DFT results

At the PBEsol (partly with r2SCAN force constants) + T-matrix and Boltzmann transport level, Al incorporated on the C sublattice (AlC) in 3C-silicon carbide (charge +3, 2 unpaired electrons, Al relaxed off the site, like an interstitial beside a vacancy, no free-carrier scattering) (remark: the same calculation in r2SCAN missed its lab check on dopants that give free carriers; the defect's scattering is probably a little low; leaves out scattering by the defect's spin or reorientation; may not be converged in the phonon mesh; from a small supercell, whose images affect the defect strongly) shows a lattice thermal conductivity at 300 K (1e17 defects/cm³) of 478 W/(m K), a lattice thermal conductivity at 300 K (1e18 defects/cm³) of 446 W/(m K), a lattice thermal conductivity at 300 K (1e19 defects/cm³) of 324 W/(m K) and a lattice thermal conductivity at 300 K (1e20 defects/cm³) of 154 W/(m K).